Formula; System; Functional; Remark; Result
bare Cu2O(111); reaction InMe3 → InMe2* + Me* (dissociative adsorption), 1.24 nm² cell; transition-state theory on HSE06-D3(BJ)//r2SCAN+rVV10; "r2SCAN+rVV10 missed its lab check on barriers; a lower path may exist; a more strongly bound state lies off this path; the gas binds more strongly elsewhere, from where a barrier would be higher; the reference surface relaxed to a lower form; the surface rearranged as it relaxed"; "log10 of the rate constant (s⁻¹) for reaction from the adsorbed state at 100 °C 10.0; log10 of the rate constant (s⁻¹) for reaction from the adsorbed state at 200 °C 10.5; log10 of the rate constant (s⁻¹) for reaction from the adsorbed state at 300 °C 10.8; log10 of the rate constant (s⁻¹) for reaction from the adsorbed state at 400 °C 11.1"
amorphous In-Ga oxide (In:Ga = 2:1); "O atom (bonded to 2 In and 2 Ga; 3.50 Å from the defect) at an O vacancy (charge +2; the missing O was bonded to 2 In and 2 Ga; nearest metals In at 1.8 Å, Ga at 2.1 Å, In at 2.2 Å, Ga at 2.6 Å and Ga at 3.4 Å)"; DFT-r2SCAN; "not checked against measurements; a learned potential made the glass; includes a lasting rearrangement of the glass; without the cell's charged background, about 0.2 eV higher per unit of positive charge; with the core hole its sign may differ"; "initial-state O 1s core-level binding energy shift relative to the O average in the defect-free film 0.47 eV; initial-state oxygen 1s core-electron binding energy minus that of the same atom without the defect 0.26 eV"
cleavage of the In–O bond by the oxygen atom of NH2OH in an In(OH)2(H2O)-OIn(OH)2(H2O) cluster representing In2O3 in water; 3 further explicit waters, etchant at 1 mol/L, an alternative to the lowest path found, a path on which the metal first binds the new group; r2SCAN-D4/SMD//B3LYP-D4; "this method missed its lab check; the metal has fewer neighbors than in many solids, so may react far more easily than its film; the metal may hold too few waters; ωB97M-V's barriers on metals are below measured ones; forms with a further bridge, which can be much lower, were left out"; free energy of activation ΔG_act (25 °C, max. rise from reactants or any prior minimum) 42.9 kJ mol⁻¹
regular Al–O bond near the interface of orthorhombic-phase HfO2(100) on amorphous Al2O3; 1.1 Å into the amorphous Al2O3 from interface 1, total charge 0, reaction: Al-O + H2 → Al-H + H-O; HISS; "one path at one site in one model; an end point may not be fully relaxed; may include a change elsewhere in the stack; not checked against measurements"; "barrier for the forward reaction 0.66 eV; energy of the transition state relative to the final state 0.47 eV; reaction energy 0.20 eV"